Computed values

Task: estimate the r²SCAN, intrinsic part, bands filled at 300 K result for hexagonal MoP.
Answer: σSH (r2SCAN) 265 ħ/e S/cm and r2SCAN spin Hall conductivity with spin polarization parallel to the spin current 89 ħ/e S/cm

Task: estimate the r²SCAN, intrinsic part, bands filled at 300 K result for HfTiZnN (P63mc).
Answer: σSH (r2SCAN) -198 ħ/e S/cm and r2SCAN spin Hall conductivity with spin polarization parallel to the spin current 162 ħ/e S/cm

Q: What does r²SCAN, intrinsic part, bands filled at 300 K give for Ba-I?
A: The σSH (r2SCAN) is 258 ħ/e S/cm and the r2SCAN spin Hall conductivity with spin polarization parallel to the spin current is 0 ħ/e S/cm.

Task: estimate the r²SCAN, intrinsic part, bands filled at 300 K result for orthorhombic YTeSe (Cmcm).
Answer: σSH (r2SCAN) -21 ħ/e S/cm